First-principles data

Calculations on Bi2Mo5O18 (C2, no. 5) with r²SCAN+rVV10 yield a computed Eg of 2.6 eV.
With DFT (PBEsol), we obtain for a (211) slab of Ge3Nb4 (I-43d, no. 220) a surface energy per unit area of 2.1 J/m2.
Calculations on Sr2GeO4 (Fd-3m) with HSE06 hybrid DFT yield a computed Eg of 3.1 eV.
Calculations on InMg4PTe4 (Imm2, no. 44) with HSE06 hybrid DFT yield a formation energy from the elements of -0.9 eV per atom.
With HSE06+D3, we obtain for SiAsS (P2/m) a magnetic moment per atom of 0.0 μ_B/atom.
With r2SCAN meta-GGA, we obtain for GeNb6O16 (Cc, no. 9) a relative area of the most exposed facet family in the Wulff construction of 47 %.
Calculations on ω-Al7Cu2Fe with r2SCAN meta-GGA yield a computed Eg of 0.0 eV.
Calculations on PbBiTe3 (R3m) with r²SCAN+rVV10 yield a V/N of 34 Å³/atom.
Calculations on Ru4Si3 (Pnma, no. 62) with r2SCAN meta-GGA yield a shear modulus G of 116 GPa and a Young's modulus E of 302 GPa.
With HSE06 hybrid DFT, we obtain for N32Si21Ti3 (P-6, no. 174) a V/N of 10 Å³/atom.
Calculations on LaRhSe3 (Pnma, no. 62) with r2SCAN meta-GGA yield a volumetric mass density of 7.13 g/cm³, a decomposition energy ΔEd (compound minus competing phases) of 4 meV per atom and a cohesive energy Ec of 4.82 eV per atom.
Calculations on BBeBiO6Si (Pca21, no. 29) with HSE06 hybrid DFT yield a computed Eg of 5.3 eV.
With r2SCAN meta-GGA, we obtain for N3Pa2Zr (P63/mmc, no. 194) a shear modulus G of 119 GPa and a Young's modulus E of 305 GPa.
With r²SCAN+rVV10, we obtain for K2O8RbTa (I-42m, no. 121) a volumetric mass density of 4.28 g/cm³, a decomposition energy ΔEd (compound minus competing phases) of 133 meV per atom and a cohesive energy Ec of 4.43 eV per atom.
With HSE06 hybrid DFT, we obtain for O32Sb2Sn23Sr7 (P1, no. 1) a formation energy from the elements of -1.6 eV per atom.
With r²SCANh, we obtain for AgHg2BSe4 (I-4) a formation energy from the elements of -0.2 eV per atom.